r2SCAN predicts that ordered Mg₀.₂₅Cd₀.₂₅Zn₀.₅BeTe₂ in #81 has a formation energy of -0.6 eV/atom.